Calculated properties

r2SCAN meta-GGA predicts that a rhombohedral Sr3Ag2Al7(01-12) slab (R-3m, no. 166) (terminated by AgAl2 over Sr) has an isotropic part of the surface stress tensor (positive for tension) of 0.9 N/m.
r2SCAN meta-GGA predicts that an orthorhombic HfCoSi(001) slab (Pnma, no. 62) (terminated by Co over Si) has an isotropic part of the surface stress tensor (positive for tension) of 1.8 N/m.
r2SCAN meta-GGA gives an orthorhombic Ru5Si3(041) slab (Pbam, no. 55) (terminated by Ru2Si over RuSi) an isotropic part of the surface stress tensor (positive for tension) of 3.9 N/m.
r²SCAN+U gives an orthorhombic CoSn2O5(110) slab (Cmcm, no. 63) (terminated by 2 O over O) an isotropic part of the surface stress tensor (positive for tension) of 1.1 N/m.
r2SCAN meta-GGA predicts that an orthorhombic Zr6Zn5Ga(001) slab (Immm, no. 71) (terminated by Zr2Zn2 over Zr2ZnGa) has an isotropic part of the surface stress tensor (positive for tension) of 2.1 N/m.
r²SCAN+rVV10 predicts that a monoclinic InAs2Se6(110) slab (C2/c, no. 15) (terminated by Se over As) has an isotropic part of the surface stress tensor (positive for tension) of 0.0 N/m.
r2SCAN meta-GGA gives a monoclinic Sc6GeTe3Se2(131) slab (C2/m, no. 12) (terminated by Sc over Sc4GeTe3Se2) an isotropic part of the surface stress tensor (positive for tension) of 1.7 N/m.
r2SCAN meta-GGA predicts that an orthorhombic TaCrP(100) slab (Pnma, no. 62) (terminated by P over Cr) has an isotropic part of the surface stress tensor (positive for tension) of 3.1 N/m.